{"formula": "initially bare Si(100), with buckled dimers (p(2×2)), after adsorbing 5.1 F per nm²", "case": "removal of one surface atom as SiF4(g), 1.18 nm² cell", "xc": "r²SCAN+rVV10", "remark": "not checked against measurements; an upper bound", "energy required for removal at the least strongly held site found, any ligands being taken from the surface [eV]": 4.21}